Calculated properties

compound	space group	case	method	remark	result
Sc3SbTe3	Pm-3m, No. 221	temperature: 300	Boltzmann equation in r²SCAN	without scattering by electrons; metallic, and in good metals electrons carry most of the heat; the lattice part leaves out scattering by electrons, so may be too high	mean lattice thermal conductivity in r2SCAN at 300 K 7.29 W/(m K); lattice thermal conductivity in its worst direction at 300 K by the Boltzmann equation in r2SCAN 7.29 W/(m K); ratio of the best direction's lattice thermal conductivity to the worst's at 300 K by the Boltzmann equation in r2SCAN 1.00
Sc2SrTe4	Pnma, No. 62	gap: own, wavelength: 589, thickness: 500	r2SCAN	-	theoretical height of the onset of absorption above the band gap 0.50 eV; theoretical Kane energy of the transition across the least direct gap 0.00 eV; refractive index at 589 nm 3.77; birefringence at 589 nm 0.429